Q: What does r²SCAN+rVV10//rev-vdW-DF2 give for HCO adsorbed on Mo(110) precovered with 2.3 (Cp) per nm² (1.75 nm² cell) (remark: the same calculation in rev-vdW-DF2 missed its lab check on clean surfaces; the clean surface's cell may differ in width)?
A: The change in adsorption energy relative to the clean surface (positive = weaker binding) is 0.05 eV.

Q: What does optB88-vdW//rev-vdW-DF2 give for AlH3(N(CH3)3) adsorbed on Ru(0001) precovered with 13.8 Al per nm² (slab area 1.02 × 10⁻¹⁴ cm² per cell) (remark: the same calculation in rev-vdW-DF2 missed its lab check on clean surfaces; an adsorbed state may be short-lived; it may split as it lands)?
A: The change in adsorption energy relative to the clean surface (positive = weaker binding) is 3.07 eV.